Simulation summary

HSE06-D3(BJ)//r2SCAN+rVV10 predicts that the reaction In-O-H* + ZnEt2 → In-O-ZnEt* + C2H6 (next cycle's ligand exchange; following O-H* + InMe3 → O-InMe2* + CH4 and then O-InMe2* + H2O → O-InMe(OH)* + CH4 and then O-InMe(OH)* + H2O → O-In(OH)2* + CH4; the grafted In is bonded to one O and one OH of the surface) on α-cristobalite SiO2(101) with 4.9 single silanols per nm² (1.63 nm² cell) (remark: the starting surface has a lower form) has a computed E_LUMO − E_HOMO of the thin slab before the step (surface states counted) of 6.17 eV, a pre-reaction HOMO level of the slab relative to E_vac of -8.50 eV, a slab LUMO energy relative to vacuum before the reaction step of -2.33 eV and a computed thin-slab band gap with surface states for the activated complex of 3.46 eV.